Computed values

Within optPBE-vdW, the neutral point defect P_Bi in Bi2La2PSc2 [I4/mmm] (35-atom supercell, referenced to the pure elements) (remark: doubtful: it includes the strain energy of another functional's geometry) is found to have a formation energy of -0.10 eV.